Calculated properties

Si dangling bond (backed by three N) after S addition, near the SiO2/Si3N4 interface, 6.8 Å into the amorphous Si3N4 from interface 1 / TASK (remark: one site in one model; shallow levels aren't counted; a lower structure may be missing; the passivant also bonds to other atoms) / stable charge with the Fermi level at the VBM of amorphous Si3N4 1 e / stable charge with the Fermi level at the CBM of amorphous Si3N4 -3 e